DFT results

We ran r2SCAN with HSE06 band edges on Mg on Dy's site in Dy2O3 (space group Ia-3) (site 8a at 0 0 0) (remark: further charges may be stable) and found that its ZPL of the conduction-band-to-defect transition (initial charge state 0) is 4.33 eV, its Franck–Condon shift for electron capture at charge 0 is 1.20 eV, its average phonon energy for electron capture in charge state 0 is 51 meV, its lower limit on the Huang–Rhys factor for electron capture by a center of charge 0 is 23.7, its classical nonradiative multiphonon (NMP) barrier for electron capture in charge state 0 is 2.03 eV and its luminescence band maximum for radiative capture of an electron by the defect with charge 0 is 3.13 eV. When V(Ge) in olivine-type Mg2GeS4 is calculated with r2SCAN with HSE06 band edges (remark: further charges may be stable), the (+2/+1) thermodynamic transition level above the valence band edge is 1.38 eV, the (+2/+1) thermodynamic transition level below the conduction band edge is 2.11 eV, the (+1/0) thermodynamic transition level above the valence band edge is 1.64 eV, the (+1/0) thermodynamic transition level below the conduction band edge is 1.86 eV, the (-3/-4) thermodynamic transition level above the valence band edge is 3.07 eV and the (-3/-4) thermodynamic transition level below the conduction band edge is 0.43 eV. We ran r2SCAN with HSE06 band edges on O(i) in HgCdO2 (space group C2/m) (in equilibrium with the host's decomposition products) (remark: The perfect crystal gains by a distortion that a defect or a carrier set off in the larger supercell, so it is probably unstable at 0 K, and these numbers are for the undistorted form) and found that its defect formation energy at the valence band maximum (q = +1) is 2.45 eV, its defect formation energy at the valence band maximum (q = 0) is 2.34 eV, its defect formation energy at the valence band maximum (q = -1) is 4.33 eV and its defect formation energy at the valence band maximum (q = -2) is 6.32 eV. When the potassium hexafluorotitanate (10-10) surface (space group P-3m1) (K termination above F, from the bulk band edges) is calculated with r²SCAN, the conduction band minimum below the vacuum level is 2.41 eV. We ran r2SCAN with HSE06 band edges on V(O) in lanthanum zirconate pyrochlore (48f site at (0.42, 0.12, 0.12)) (remark: further charges may be stable) and found that its number of unpaired electrons per defect of charge +2 is 0.00, its number of unpaired electrons per defect of charge +1 is 1, its number of unpaired electrons per defect of charge 0 is 0.00 and its number of unpaired electrons per defect of charge -1 is 1. We ran r2SCAN+rVV10 with HSE06 band edges on interstitial H in stibnite Sb2S3 (space group Pnma) (in the growth that favours it most) and found that its defect formation energy at the valence band maximum (q = +1) is -0.08 eV and its defect formation energy at the valence band maximum (q = -1) is 2.46 eV. We ran HSE on the (NH4)3Ga2(PO4)3 (110) surface (space group C2/c) (HO termination above HO and N2H2P, from the bulk band edges) and found that its IP is 7.54 eV. When neutral V(Zn) in Zn8Se7S (space group F-43m) (16e site (0.13, 0.13, 0.13), under Zn-rich conditions) is calculated with r²SCAN, the formation enthalpy is 3.76 eV. When Bi(Nd) in NdBi2O4I (space group P4/mmm) (in the growth environment that most promotes this defect) is calculated with r2SCAN with HSE06 band edges (remark: further charges may be stable), the defect formation energy E^f for a mid-gap Fermi level is 0.11 eV. When the Zr2VMo3 (10-11) surface (space group R-3m) (VMo2 termination above Zr) is calculated with r²SCAN, the E_vac − E_F is 4.49 eV. We ran r2SCAN on a learned potential's paths on interstitial S (S(i)) diffusion in dihafnium sulfide (space group P6_3/mmc) (path: the easiest) and found that its diffusion barrier is 2.08 eV. We ran r²SCAN on the Se(As)-Si(Ga) associate in zinc-blende gallium arsenide and found that its complex binding energy for Se(As)^• + Si(Ga)^• → (Se(As)-Si(Ga))^•• (energy released on pairing) is -0.56 eV. When the Sr2IrN2 (001) surface (space group I4/mmm) (SrN termination above Ir) is calculated with r²SCAN, the change in distance of the outermost Sr atoms from the slab midplane on relaxation is 0.03 Å and the change in distance of the outermost N atoms from the slab midplane on relaxation is 0.01 Å. When neutral V(Sr) in SrMn2Sb2 (space group P-3m1) (Sr-rich limit) is calculated with r2SCAN+rVV10, the defect formation energy (no ionic relaxation) is 3.64 eV and the change in total magnetization is 0.0 Bohr magnetons. We ran r²SCAN on a neutral N vacancy in Cr3GeN (space group P-421m) (N-rich) and found that its defect formation energy (no ionic relaxation) is 2.56 eV and its change in total magnetization is 0.0 Bohr magnetons. We ran r2SCAN+rVV10 on tantalum iridium telluride (space group Pmn2_1) and found that its volume per atom is 26.7 Å3/atom. When the Ga4SbAs3 (110) surface (space group P-43m) (Ga2As2 termination above Ga2SbAs, from the bulk band edges) is calculated with r2SCAN+rVV10, the IP is 4.93 eV. We ran r2SCAN with HSE06 band edges on V(P) in chalcopyrite GaAlP2 (remark: further charges may be stable) and found that its ZPL for capture of a valence-band hole (initial charge state -1) is 1.45 eV, its reorganization energy for hole capture by the q = -1 defect is 0.53 eV, its average phonon energy for hole capture in charge state -1 is 22 meV, its lower limit on the Huang–Rhys factor for hole capture by a center of charge -1 is 23.7, its classical activation barrier to radiationless hole capture at a centre of charge -1 is 0.40 eV and its emission peak energy for radiative hole capture in charge state -1 is 0.92 eV. When the I(Te)-V(Cd) associate in zinc-blende cadmium telluride is calculated with HSE (remark: shallow levels aren't counted), the highest stable charge state is 1 e and the lowest stable net charge is -1 e. When a random substitutional alloy of SrHf0.375Zr0.625O3 (space group Pnma) is calculated with r²SCAN, the E_form is -3.61 eV/atom. We ran r2SCAN+U on the (0001) surface of FePtSbO6 (space group P-31c) (ending in half a plane of Fe over 3 O) and found that its surface formation energy is 0.84 J/m². We ran r2SCAN with HSE06 band edges on Sb on Sn's site in Ga4SnO7 (space group Pmn21) (in the growth that favours it most) (remark: further charges may be stable) and found that its defect formation energy at the valence band maximum (q = +1) is -0.96 eV, its defect formation energy at the valence band maximum (q = 0) is 1.71 eV and its defect formation energy at the valence band maximum (q = -1) is 5.27 eV. When F(S) in WMoS4 (space group P-6m2) (Wyckoff position 2g (0, 0, 0.38)) is calculated with r2SCAN+rVV10 with HSE06 band edges, the emission linewidth at 300 K for electron capture by the +1 charge state is 0.30 eV. We ran r²SCAN on the (100) surface of La2Al4O9 (space group Pbam) (ending in La (out of LaAlO2) over AlO2 (out of LaAlO2) and 2 O, from the bulk band edges) and found that its conduction band minimum below the vacuum level is -1.26 eV. When H(i) in calcium ferrite-type strontium scandate is calculated with DD-RSH-CAM, the (+1/-1) thermodynamic transition level above the valence band edge is 5.05 eV and the (+1/-1) thermodynamic transition level below the conduction band edge is 1.48 eV. When Mn and Si on each other's sites in YMn2SiN (space group Cmcm) (charge: 0) is calculated with r²SCAN, the formation energy of a pair of neighbouring anti-site defects is 2.42 eV. We ran r2SCAN with HSE06 band edges on Cu(Mg) in stannite copper magnesium tin sulfide and found that its number of unpaired electrons per defect of charge +1 is 2 and its number of unpaired electrons per defect of charge -1 is 0.00. We ran r2SCAN with HSE06 band edges on Mg(Ga) in CuGaTeS (space group Cc) (in the growth environment that most promotes this defect) and found that its defect formation energy at the valence band maximum (q = 0) is 1.06 eV and its defect formation energy at the valence band maximum (q = -1) is 1.10 eV. When a random substitutional alloy of Cu2CdSi0.75Ge0.25S4 (space group Pmn2_1) is calculated with r²SCAN, the mixing enthalpy is 0.6 meV/atom, the regular-solution interaction parameter is 0.026 eV per shared site, the theoretical density is 4.38 g/cm^3 and the volume in excess of the Vegard's law prediction is 0.0 %. When Sb(Se) in RuMo2Se4 (space group P-1) (site multiplicity 2, Wyckoff letter i, coordinates 0.12, 0.28, 0.88) is calculated with r2SCAN with HSE06 band edges, the (0/-1) thermodynamic transition level above the valence band edge is 0.26 eV and the (0/-1) thermodynamic transition level below the conduction band edge is 0.66 eV. We ran r2SCAN+rVV10 with HSE06 band edges on a substitutional vanadium impurity at the Na site in antifluorite sodium selenide (space group Fm-3m) and found that its ZPL of the conduction-band-to-defect transition (initial charge state +2) is 1.92 eV, its Franck–Condon shift for electron capture at charge +2 is 0.72 eV, its average phonon energy for electron capture in charge state +2 is 15 meV, its lower limit on the Huang–Rhys factor for electron capture by a center of charge +2 is 47.6, its classical nonradiative multiphonon (NMP) barrier for electron capture in charge state +2 is 0.50 eV and its luminescence band maximum for radiative capture of an electron by the defect with charge +2 is 1.20 eV. We ran r2SCAN+rVV10 with HSE06 band edges on Li(Sr) in strontium indium sulfide (space group Fddd) (Wyckoff position 8b at (0.12, 0.12, 0.62)) (remark: further charges may be stable) and found that its (0/-1) thermodynamic transition level above the valence band edge is 0.69 eV and its (0/-1) thermodynamic transition level below the conduction band edge is 2.53 eV.